Calculations on the reaction Hf-O + H2 → Hf-H + H-O of one molecule with one Hf-O bond in amorphous-phase HfO$_{2}$ (single representative site, r(Hf–O) = 2.2 Å, 8 O on the target Hf, 3 Hf on the leaving O, angles to the bond 103°/144°, before the molecule is introduced) with r²SCAN+rVV10 (remark: a learned potential made the glass) yield a Bader charge on the attacked Hf atom of 2.68 e and a Bader charge on the leaving O atom of -1.30 e. With r²SCAN+rVV10, we obtain for the reaction Hf-N + H2O → Hf-OH + H-N of one molecule with one Hf-N bond in amorphous-phase Hf$_{2}$Si$_{2}$O$_{5}$N$_{2}$ (at one 2.08 Å bond picked as typical, with the attacked Hf bonded to 5 O and 2 N, and the leaving N to 1 Si and 2 Hf at angles of 106° and 122° to the bond, before the molecule comes) (remark: a learned potential made the glass) a Bader charge on the attacked Hf atom of 2.56 e and a Bader charge on the leaving N atom of -1.93 e.